Computed values

SiH2Cl2 adsorbed on hydroxylated monoclinic ZrO2(001), with 7.5 bridging OH per nm², coverage 0.93 per nm², intact by r2SCAN+rVV10 (remark: partly dissociated, with a bond stretched by over 18%) -> shortest bond from adsorbate Cl to surface Zr 2.73 Å, shortest bond from adsorbate Si to surface O 1.66 Å, shortest hydrogen bond (O-H···Cl, from the surface's H to the acceptor) 2.46 Å, largest change in Si-Cl bond length on adsorption 0.412 Å, largest change in Si-H bond length on adsorption -0.009 Å